Calculated properties

At the DFT (PBEsol) level, diffusion of the interstitial C along the Σ5 (210)[001] symmetric tilt grain boundary in CsCl-type NiAl (remark: not checked against measurements) shows a segregation energy from the same defect in bulk NiAl (negative if bound) of -1.86 eV.